Mo3Lu2Si4 in Pnma by r2SCAN => states at the Fermi level 0.24 per eV per atom